Calculated properties

crystal; space group; theory; magnetic moment [μB/atom]
MgTaN2; Cmcm; r2SCAN; 0.00